AM05 run on Pd4GeSi [Pmn21] (remark: doubtful: it includes the strain energy of another functional's geometry) finished: heat of formation = -0.67 eV/atom
PBEsol+D3(BJ) run on Ga4TeSe3 [P3m1, no. 156], at 1 GPa finished: m_e* = 0.07 mₑ
GGA-PBE run on cubic BaCl2 [Fm-3m], +0.75% uniaxial strain along [001] finished: m_e* = 0.40 mₑ
PET-OMat-S (machine-learned potential) run on ZrAl2Sn [Pmm2] finished: average volume per atom = 20.4 Å³/atom
GGA-PBEsol run on PdPt5 [P-6m2, no. 187] (remark: doubtful: it includes the strain energy of another functional's geometry) finished: heat of formation = 0.07 eV/atom
HSE06@PBE run on CdZnF4, 2D form, uniaxial strain ε_xx = +3.6%, x ∥ shortest lattice vector finished: calculated bandgap energy = 6.24 eV
DFT-LDA run on Mg4Ni3 [C2/m], -1.5% biaxial strain in the (001) plane finished: electronic density of states near the Fermi level (within about 0.2 eV) = 0.601 states/eV per atom
mBJ run on α-Ga2O3 finished: calculated E_g (direct) = 4.749 eV; vs expt.: smallest direct gap = 5.3 eV (α (corundum))
PBE+D3(BJ) run on AuBr [P4_2/ncm, no. 138] finished: hole conductivity effective mass (directional harmonic mean) = 0.691 mₑ
GGA-PBEsol run on Fe3C [Pnma], -2.4% biaxial strain in the (001) plane, other dimensions held finished: mean nearest-neighbour distance = 1.932 Å, shortest center-to-vertex distance in the Fe coordination polyhedron = 1.921 Å, largest Fe–ligand distance in the first coordination shell = 1.944 Å
GGA-PBEsol run on α-CaF2, (001) in-plane biaxial strain of +2.4% finished: theoretical density = 3.148 g/cc, mean nearest-neighbour distance = 2.374 Å, shortest center-to-vertex distance in the Ca coordination polyhedron = 2.374 Å, largest Ca–ligand distance in the first coordination shell = 2.374 Å, ε_⊥ (normal to the (001) plane) = -1.256 %; vs expt.: unstrained CaF2 (cubic, Fm-3m): density = 3.18 g/cm³ (293 K)
r²SCAN+rVV10 run on half-Heusler YNiBi, (001) in-plane biaxial strain of +1.5% finished: lowest zone-centre optic mode frequency (negative when imaginary) = 141.7 cm^-1